Simulation summary

With MGGAC, we obtain for SnRu2Cr (R-3m) (remark: doubtful: the average over energy may be far from the value at the Fermi level itself, and can even change the other way) a density of states within about 0.4 eV of the Fermi level of 0.321 states/eV per atom.
Calculations on Hf substituting for Ta (site 1 of 2) in Ta4InC2P (P-6m2) (1 in 16) with OFR2 yield a density of states within about 0.4 eV of the Fermi level of 0.372 states/eV per atom.
Calculations on Cl(P) (6-fold site) in monoclinic tungsten diphosphide (substitution level 1/24) with HSE03 yield a density of states within about 0.4 eV of the Fermi level of 0.268 states/eV per atom.
With r2SCAN+SOC, we obtain for Li(Pd) in ZnAgPdCa (R3m) (substitution level 1/8) a density of states within about 0.4 eV of the Fermi level of 0.393 states/eV per atom.
With rVV10, we obtain for Zr2VS4Te2 (Cm) a density of states within about 0.4 eV of the Fermi level of 0.474 states/eV per atom, a spin polarisation near the Fermi level of 61.94 % and a largest spin moment on one atom of 1.223 μB.
As measured, MnN (θ, tetragonally distorted rocksalt, I4/mmm) has an ordered moment of 3.3 μB (for Mn, 298 K, neutron powder diffraction). Calculations on MnN (I4/mmm) with PBEsol yield a density of states within about 0.4 eV of the Fermi level of 0.542 states/eV per atom and a largest spin moment on one atom of 2.764 μB.
With HSE06, we obtain for neutral Ag(Au) (5-fold site) in AgAu3La2Si4 (P-4m2) (30-atom simulation cell) a density of states within about 0.4 eV of the Fermi level of 0.264 states/eV per atom.
Calculations on As substituting for N (site 3 of 4) in In5GaN4Sb2 (Cm) (12.5% As) with r²SCAN yield a density of states within about 0.4 eV of the Fermi level of 0.123 states/eV per atom.
With PBEsol, we obtain for Cd substituting for Ge in Hf4Co7Ge6 (Im-3m) (8.33% Cd) a density of states within about 0.4 eV of the Fermi level of 0.454 states/eV per atom.
With r²SCAN, we obtain for Zr2Al4C5 (C2/m) a density of states within about 0.4 eV of the Fermi level of 0.153 states/eV per atom.
With HSE06, we obtain for neutral V(Ti) (site 2 of 2) in Al5AgTi4 (P4/mmm) (40-atom simulation cell) a density of states within about 0.4 eV of the Fermi level of 0.434 states/eV per atom.
Calculations on Ge(As) (site 2 of 3) in Cu3MgSr2As4 (P-4m2) (substitution level 1/16) with r2SCAN+rVV10 yield a density of states within about 0.4 eV of the Fermi level of 0.169 states/eV per atom.
With r²SCAN, we obtain for Ge(Al) in L12 titanium trialuminide (substitution level 1/24) a density of states within about 0.4 eV of the Fermi level of 0.528 states/eV per atom.
With PBEsol, we obtain for SrTl2As2 (C2/m) a density of states within about 0.4 eV of the Fermi level of 0.128 states/eV per atom.
With PBEsol, we obtain for Pd2LaBaP2 (C2/m) a density of states within about 0.4 eV of the Fermi level of 0.322 states/eV per atom.
Calculations on Pt(Au) (site 1 of 3) in SnAuSb (R3) (substitution level 1/12) with r2SCAN+SOC yield a density of states within about 0.4 eV of the Fermi level of 0.450 states/eV per atom.